Simulation summary

* CH3CHCH_ads → CH3CCH_ads + H_ads on silicon-terminated tetragonal MoSi2(112): optB88-vdW//rev-vdW-DF2 (remark: not checked against measurements) ΔrE for separately adsorbed species 0.03 eV
* P63mc phase of ZnO incorporating 2.6×10²¹ Hf atoms per cm³ in place of 6.25% of its Zn atoms, periodically repeated neutral dopants, lattice constants fixed at the undoped r2SCAN values, no SOC: HSE06 on r2SCAN geometries (remark: not checked against measurements) change in VBM energy due to doping, with the host atom cores as reference 0.004 eV, unfolded spectral weight of the valence band maximum 69 %, Hf contribution to the valence band maximum 0.1 %, change in CBM energy due to doping, with the host atom cores as reference -0.567 eV, band-unfolding weight of the CBM state 97 %, Hf-projected weight of the conduction-band edge 3.4 %
* H2O adspecies on the Al termination of CuAl2(001) (theta phase): rev-vdW-DF2 (remark: this method missed its lab check on binding energies) harmonic Gibbs free energy of adsorption at 10 Pa and 200 °C 0.52 eV, harmonic Gibbs free energy of adsorption at 10 Pa and 300 °C 0.74 eV, harmonic Gibbs free energy of adsorption at 10 Pa and 400 °C 0.96 eV
* the aqueous cleavage of the Ti-N bond of Ti(OH)3-NHTi(OH)3 (a cluster model of the oxidised surface of a nitride of Ti) by oxalic acid, 3 further explicit waters, etchant at 1 mol/L, a path on which the metal first binds the new group: B3LYP-D4/C-PCM (remark: this method missed its lab check; rough, as its top isn't a saddle; the metal has fewer neighbors than in many solids, so may react far more easily than its film; the metal may hold too few waters; ωB97M-V's barriers on metals are below measured ones; forms with a further bridge, which can be much lower, were left out) Gibbs free energy increase at 25 °C between the two points that define the ωB97M-V barrier 47.8 kJ mol⁻¹
* zinc-blende GaP, interstitial F: HSE06 (remark: a lower state may be missing; this method missed its lab check) highest thermodynamically stable charge state 1 e, minimum stable charge q_min -1 e
* (2×2)-O/Ru(0001) (0.25 ML, hcp hollow), intact adsorbed NO, 0.99 nm⁻² coverage: r2SCAN on r2SCAN+rVV10 geometries work function Φ of the adsorbate/substrate system 5.26 eV
* gas-phase dissociation BH2(iPr) → BH2 + iPr: ωB97M-V//ωB97X-D3(BJ) (remark: not checked against measurements) BDE at 0 K 4.22 eV
* chlorine-passivated Si(100)-2×1 surface with a single Cl on every dimer atom, C atom (in C2HF3O2; bonded to 3 F and C) of reacted CF3COOH (inserted into a surface Si-Si bond), 0.85 nm⁻² coverage: r2SCAN on r2SCAN+rVV10 geometries (remark: other products may be lower) C Bader charge (ground state) 1.88 e
* bare α-Al2O3 (0001) substrate, surface Al atom (bonded to 3 O, and to I of the adsorbate; 0.4 Å above the adsorbate-free surface's top heavy atom; one of 3 alike) beside reacted HfI4 (split into HfI3 (on Al and O) and I (on Al)), 0.73 nm⁻² coverage: r2SCAN+rVV10 (remark: other products may be lower) shortest Al–O bond length 1.68 Å, distance from Al to its farthest bonded O neighbor 1.82 Å, bond length between surface Al and adsorbate I 2.65 Å
* amorphous multicomponent oxide with In, Ga and Zn cations in a mole ratio of 1:1:4, In atom (bonded to 6 O; 3.90 Å from the defect) at an O vacancy holding one H (charge +1; as H on metal; the missing O was bonded to 1 In and 2 Zn; nearest metals Zn at 1.8 Å, In at 2.0 Å, Zn at 3.0 Å, Zn at 3.1 Å and Ga at 3.1 Å): r2SCAN (remark: such values missed their lab check, which had only other elements; a learned potential made the glass) indium-115 quadrupolar coupling C_Q 138 MHz, electric-field-gradient (EFG) asymmetry η 0.43
* reaction SiH2Cl2* → SiHCl2* + H* on Ni/Si-terminated NiSi(111) precovered with 1.9 acac per nm², 1.54 nm² cell, acac: acetylacetonate: rev-vdW-DF2 (remark: this method missed its lab check on clean surfaces' barriers; it binds differently on the clean surface; the clean surface's cell may differ in width) transition-state energy relative to that on the clean surface, both referenced to the gas phase -0.28 eV
* H-passivated Ge(100)-2×1 with each dimer atom bonded to one H, reaction PCl3 → PCl2* + Cl*, surface cell area 1.28 nm², p = 10 Pa: transition-state theory on HSE06-D3(BJ)//r2SCAN+rVV10 (remark: r2SCAN+rVV10 missed its lab check on sticking probabilities; a lower path may exist; a structure isn't fully relaxed; other bonds change too; the product can fall back, so it assumes a further step that takes 1 s; the saddle may be that of another motion; with estimated vibrations) log10 of the net rate per site in s⁻¹ at 150 °C, ignoring competing reactions -22.7, log10 of the net rate per site in s⁻¹ at 250 °C, ignoring competing reactions -18.2, log10 of the net rate per site in s⁻¹ at 350 °C, ignoring competing reactions -15.2, log10 of the net rate per site in s⁻¹ at 450 °C, ignoring competing reactions -13.1